- α-cristobalite SiO2(101) with 4.9 F per nm², one impact of a neutral 50 eV Ar atom, incident along the normal, on a line that passes 0.67 Å from F 0.9 Å above the top and 1.21 Å from Si 0.6 Å below the top, slab at 0 K, depths below the host's highest atom, negative above it: r2SCAN molecular dynamics (remark: one trajectory, not a mean) E_kin of the projectile at 0.8 fs 50.00 eV, E_kin of the projectile at 5 fs 49.85 eV, E_kin of the projectile at 9.2 fs 48.18 eV, E_kin of the projectile at 13.4 fs 38.03 eV, E_kin of the projectile at 16.1 fs 27.37 eV, E_kin of the projectile at 19.2 fs 20.39 eV
- a-HfO2 with 6.7 OH nm⁻², one impact of a neutral 25 eV Ar atom, normal incidence, impact line 1.81 Å from a H atom 0.8 Å below the top and 1.95 Å from an O atom 1.2 Å below the top, slab at 0 K, at peak force on the projectile: r2SCAN molecular dynamics (remark: the total energy wasn't well conserved; one trajectory, not a mean; a learned potential made the glass) projectile KE 6.11 eV
- amorphous Si3N4 bearing fluorine and NH in a rearranged geometry, one impact of a neutral 50 eV Ar atom, incident at 75° from the normal, on a line that passes 0.80 Å from H 0.7 Å above the top and 1.53 Å from N at the top, slab at 0 K, depths below the host's highest atom, negative above it: r2SCAN molecular dynamics (remark: one trajectory, not a mean; a learned potential made the glass) E_kin of the projectile at 0.8 fs 50.03 eV, E_kin of the projectile at 5 fs 49.94 eV, E_kin of the projectile at 9.2 fs 49.15 eV, E_kin of the projectile at 13.5 fs 45.59 eV, E_kin of the projectile at 18.2 fs 40.38 eV, E_kin of the projectile at 22.9 fs 39.29 eV
- dimerized Si(100) (2×1) with a single Br chemisorbed on every dimer atom, one impact of a neutral 25 eV Xe atom, incident along the surface normal, on a trajectory passing 0.93 Å from the Br atom 2.1 Å above the top and 0.70 Å from the Si atom at the top, substrate at 0 K, depth measured down from the topmost host atom, negative above it: r2SCAN molecular dynamics (remark: one trajectory, not a mean) E_kin of the projectile at 65 fs 6.46 eV, E_kin of the projectile at 85.4 fs 5.44 eV, E_kin of the projectile at 139.3 fs 2.57 eV, E_kin of the projectile at 223.3 fs 0.35 eV, E_kin of the projectile at 301.3 fs 2.37 eV, E_kin of the projectile at 367.3 fs 2.57 eV